Computed values

With HSEsol, we obtain for In5PAs3Sb in Imm2 a calculated Eg (direct) of 0.235 eV. With PBEsol, we obtain for Y4Ru3In in P4/mmm a softest optical mode frequency at q = 0 (negative if unstable) of 72.47 cm⁻¹, a phonon-limited basal-plane resistivity at 300 K of 17.09 μΩ cm, a ρph(300 K) along c of 12.63 μΩ cm, a λ of 0.263 and an electron mean free path at 300 K of 9.954 nm.